First-principles data

At the DFT-r2SCAN level, Li2RuNbO6 in R3, #146 shows a density of 4.96 g/cm³, an energy above competing phases of 23 meV/atom and a cohesive energy of 5.40 eV/atom. According to r2SCAN+rVV10, YMn2Ge2 in I4/mmm, #139 has a density of 6.40 g/cm³, an energy above competing phases of -74 meV/atom, a cohesive energy of 4.48 eV/atom and a states at Fermi level of 0.56 per eV per atom. As measured, it has a density of 6.63 g/cm³ (ThCr2Si2 type, powder, 293 K, from lattice constants, neutron diffraction). According to DFT-r2SCAN, Th3NiIr2Ga3 in P-62m, #189 has a density of 12.34 g/cm³, an energy above competing phases of -9 meV/atom, a cohesive energy of 5.91 eV/atom and a states at Fermi level of 0.62 per eV per atom. According to DFT-r2SCAN, La3Lu4YO12 in Pm, #6 has a density of 8.09 g/cm³, an energy above competing phases of 25 meV/atom and a cohesive energy of 7.15 eV/atom. According to DFT-r2SCAN, Li4TeO5 in P-1 has a density of 4.29 g/cm³, an energy above competing phases of -45 meV/atom and a cohesive energy of 4.19 eV/atom. According to DFT-r2SCAN, GdMg4Cu2Cd in Immm, #71 has a density of 5.04 g/cm³, a cohesive energy of 2.58 eV/atom and a states at Fermi level of 0.487 per eV per atom. At the DFT-r2SCAN level, KFe2N2 in I4/mmm, #139 shows a density of 4.34 g/cm³, an energy above competing phases of -16 meV/atom, a cohesive energy of 4.10 eV/atom and a states at Fermi level of 0.52 per eV per atom. According to DFT-r2SCAN, BaFeSiH6 in P-6m2 has a density of 4.48 g/cm³, a cohesive energy of 2.89 eV/atom and a states at Fermi level of 0.15 per eV per atom. At the DFT-r2SCAN level, Ni2Sc3B2N3 in I4/mmm, #139 shows a density of 5.07 g/cm³, an energy above competing phases of 27 meV/atom, a cohesive energy of 6.22 eV/atom and a states at Fermi level of 0.31 per eV per atom. At the DFT-PBE level, chromium diantimonide (CrSb2) in Pnnm, #58 shows a density of 7.10 g/cm³, a cohesive energy of 3.12 eV/atom and a states at Fermi level of 0.10 per eV per atom. As measured, it has a density of 7.25 g/cm³ (loellingite, 80 K). According to DFT-PBE, Ta3Re2Ir in P-3m1 has a density of 18.69 g/cm³, an energy above competing phases of 120 meV/atom, a cohesive energy of 8.26 eV/atom and a states at Fermi level of 1.03 per eV per atom. According to DFT-PBE, ScMg5Pt6Sn3 in P3m1, #156 has a density of 9.57 g/cm³ and a states at Fermi level of 0.39 per eV per atom. At the DFT-r2SCAN level, K2BiRuO6 in R-3, #148 shows a density of 5.11 g/cm³ and a cohesive energy of 4.05 eV/atom. At the r2SCAN+U level, NiPdPt2O6 in Pbam shows a density of 9.77 g/cm³. At the r2SCAN+U level, lanthanum cobaltite (LaCoO3) in P-1, #2 shows a density of 7.11 g/cm³ and an energy above competing phases of -28 meV/atom. As measured, LaCoO3 (perovskite, R-3c) has a density of 7.3 g/cm³ (from unit-cell volume). According to r2SCAN+rVV10, AcAuSn in F-43m, #216 has a density of 9.94 g/cm³, an energy above competing phases of 72 meV/atom and a cohesive energy of 4.57 eV/atom.